DFT results

the gas-phase dissociative electron attachment e⁻ + Zn(SiH3)2 → Zn(SiH3) + SiH3⁻ was studied in r2SCAN-D4//ωB97X-D3(BJ) (remark: not checked against measurements), where its thermochemical threshold E$_{th}$(0 K) equals 1.42 eV.

the gas-phase dissociative ionization e⁻ + ZnEt(iPr) → Zn(iPr)⁺ + C2H5 + 2 e⁻ was studied in PBE0-D3(BJ)//ωB97X-D3(BJ) (remark: not checked against measurements), where its thermochemical threshold E$_{th}$(0 K) equals 9.33 eV.